{"formula": "monoclinic HfO2", "sg": "P21/c", "case": "C on O's site next to Sn on Hf's site, charge +1, spin 1/2, on the O site with 3 Hf at a mean 2.08 Å, about C1 symmetry, nucleus: Hf with 7 O at 2.04 to 2.25 Å, 3.07 Å from the atom with the most spin", "xc": "r²SCAN on HSE06 geometries", "remark": "this charge is never the stable one; the isotropic part lacks core polarization", "¹⁷⁷Hf Fermi contact hyperfine interaction [MHz]": 20.3, "¹⁷⁷Hf dipolar HFC A_dip (A∥ = A_iso + 2A_dip) [MHz]": 1.40}
{"formula": "the reaction Ir(CH2CHCHCH2)(Cp)* → Ir(Cp)* + CH2CHCHCH2* on Ir(100)", "xc": "rev-vdW-DF2", "remark": "this method puts whole depositions too far uphill", "energy of reaction with all species adsorbed separately [eV]": -4.30}
{"formula": "S-covered Ag(111) at a coverage of 1.2 S atoms/nm², starting from the clean surface", "case": "0.86 nm^2 surface supercell", "xc": "rev-vdW-DF2//r²SCAN+rVV10", "remark": "r2SCAN+rVV10 missed its lab check on level shifts", "surface work function [eV]": 5.14, "modification-induced work function change, ΔΦ [eV]": 0.40}
{"formula": "C-type Y2O3", "case": "N-for-O substitution paired with a N-for-O substitution, charge +2, spin 1, about C2 symmetry, nucleus: O with 4 Y at 2.22 to 2.35 Å, 3.03 Å from the atom with the most spin, mean of 2 alike", "xc": "HSE06 hybrid DFT", "¹⁷O A-tensor eigenvalue of smallest magnitude [MHz]": 0.38, "¹⁷O A-tensor eigenvalue of intermediate magnitude [MHz]": 0.78, "oxygen-17 hyperfine interaction tensor eigenvalue farthest from zero [MHz]": 0.88, "core correction A1c to the ¹⁷O Fermi-contact hyperfine coupling [MHz]": -0.15}
{"formula": "AbA–BcB–CaC–BcB–CaC-stacked 5-layer MoSe2 slab", "case": "site order: bottom to top, uppercase = anion", "xc": "DFT-LDA", "remark": "not checked against measurements", "perpendicular separation of neighbouring atomic planes across the gap between layers 1 and 2 from the bottom [angstrom]": 3.039, "perpendicular separation of neighbouring atomic planes across the gap between layers 2 and 3 from the bottom [angstrom]": 3.046, "perpendicular separation of neighbouring atomic planes across the gap between layers 3 and 4 from the bottom [angstrom]": 3.049, "perpendicular separation of neighbouring atomic planes across the gap between layers 4 and 5 from the bottom [angstrom]": 3.042}
{"formula": "interstitial O at the Σ5 (310)[001] symmetric tilt grain boundary in bcc Mo", "case": "one O atom per 0.31 nm² of GB area, tension normal to the GB at 0 K, lateral lattice parameters fixed, 52-site bicrystal, minimum width 5.2 Å, GB spacing 13 Å", "xc": "GGA-PBEsol", "remark": "not checked against measurements; the boundary with O gave way in part first, so it may depend much on the loading steps; too small to tell from the scatter between runs", "change in ideal tensile strength relative to the clean grain boundary [%]": -6.7}
{"formula": "clean wurtzite ZnO(10-10)", "case": "ordered monolayer of the sulfonic acid C10H5F17O3S (R-SO3H → RSO3* + H*, R = 1H,1H,2H,2H-perfluorodecyl, H* on a surface anion), 2.98 molecules per square nanometre, with 1 in the computational cell", "xc": "r²SCAN+rVV10 on rev-vdW-DF2 geometries", "remark": "not checked against measurements", "ΔE_rxn per molecule (vs uncoated surface + gas, negative if favourable) [eV]": -3.84}
{"formula": "In-Ga-Zn oxide (amorphous, 2:1:3 metal atomic ratio)", "case": "Zn atom (bonded to 3 O; to 4 O without the defect; 1.68 Å from the defect) at an O vacancy (charge 0; the missing O was bonded to 1 In, 1 Ga and 1 Zn; nearest metals Ga at 1.7 Å, Zn at 1.7 Å, In at 2.2 Å, In at 3.0 Å and Zn at 3.3 Å)", "xc": "r2SCAN meta-GGA", "remark": "not checked against measurements; a learned potential made the glass; with the core hole its sign may differ", "initial-state chemical shift of the Zn 1s binding energy from its mean in the defect-free film [eV]": 0.74, "initial-state zinc 1s core-electron binding energy minus that of the same atom without the defect [eV]": 0.86}
{"formula": "Ti(N(CH3)2)4* → Ti(N(CH3)2)3* + N(CH3)2* on the Si/Ti-terminated Ti5Si3(0001) surface", "xc": "harmonic transition-state theory on optB88-vdW//rev-vdW-DF2", "remark": "the same calculation in rev-vdW-DF2 missed its lab check on barriers; the program warned about an electronic state", "log10(kf/s⁻¹) at 200 °C": 4.7, "log10(kf/s⁻¹) at 300 °C": 5.9, "log10(kf/s⁻¹) at 400 °C": 6.7, "log10 of the reverse rate constant in s⁻¹ at 300 °C, per site at unit coverages": -3.8, "log10 of the reaction probability per gas-surface collision at 300 °C": 0.0}
{"formula": "diffusion of silicon along the Σ3 (112)[1-10] symmetrical tilt grain boundary in face-centered cubic copper", "xc": "GGA-PBEsol", "remark": "the same calculation in r2SCAN missed its lab check", "E_seg relative to the most stable bulk Cu site (negative = bound) [eV]": -0.15}
{"formula": "HCHO* dissociation to HCO* + H* on the RuAl(110) surface exposing both Al and Ru", "xc": "optB88-vdW//rev-vdW-DF2", "remark": "not checked against measurements", "energy of reaction with all species adsorbed separately [eV]": -0.54}
{"formula": "the reaction Rh(CO)* → Rh* + CO* on Si-terminated MnP-type RhSi(011) (axes b < a < c) precovered with 2.5 Cl per nm²", "case": "1.58 nm² cell", "xc": "harmonic transition-state theory on rev-vdW-DF2", "remark": "this method missed its lab check on clean surfaces' barriers", "log10(kf/s⁻¹) at 200 °C": -2.4, "log10(kf/s⁻¹) at 300 °C": 0.3, "log10(kf/s⁻¹) at 400 °C": 2.1, "log10 of the reverse rate constant in s⁻¹ at 300 °C, per site at unit coverages": 6.9}
{"formula": "hydroxylated (-111) surface of monoclinic ZrO2 with 4.5 bridging OH groups per nm²", "case": "N atom (bonded to 2 C and Zr, and to Zr of the surface; one of 2 alike) of intact adsorbed ZrCp(NMe2)3, areal coverage of 0.75 per square nanometer", "xc": "PBEsol ΔSCF on r²SCAN+rVV10 geometries", "remark": "its lab check passed, but had no case like this; partly dissociated, with a bond stretched by over 18%; a bond of the surface opens", "N 1s core ionization energy (relative to the vacuum level of the surface with no adsorbate, calibrated using one experimental peak) [eV]": 402.66}
{"formula": "monolayer SnS2 on a polar monolayer of α-In2Se3-type Al2Se3", "case": "1×1 on 1×1 cells, the polar layer strained to fit, the polar layer's dipole towards SnS2, which lies on its fourfold side", "xc": "HSE06-D3(BJ) on r²SCAN+rVV10 geometries", "remark": "not checked against measurements; rough, as the gap is nearly or fully closed", "step in the planar-averaged electrostatic potential, upper vacuum minus lower [V]": 1.937}
{"formula": "reaction Ru(CH2CHCHCH2)(PhEt)* → Ru(PhEt)* + CH2CHCHCH2* on Ru(0001)", "case": "PhEt: ethylbenzene", "xc": "r²SCAN+rVV10//rev-vdW-DF2", "remark": "the same calculation in rev-vdW-DF2 missed its lab check; a bond is so stretched that an adsorbate may be little more than its pieces; DFT didn't follow the whole path", "activation barrier relative to the adsorbed reactant [eV]": 0.56}
{"formula": "Si-I", "case": "interstitial Cu paired with a substitutional Sn atom, charge 0, spin 1/2, about C2v symmetry, nucleus: Si with 3 Si at 2.34 to 2.37 Å, 1 Cu at 2.44 Å and 1 Sn at 2.59 Å, 2.44 Å from the atom with the most spin, mean of 2 alike", "xc": "DD-PBE0 on HSE06 geometries", "remark": "probably depends on the cell's size; the isotropic part lacks core polarization", "isotropic ²⁹Si hyperfine parameter A_iso [MHz]": -29.6, "anisotropic ²⁹Si hyperfine constant b (A∥ = a + 2b) [MHz]": 0.24}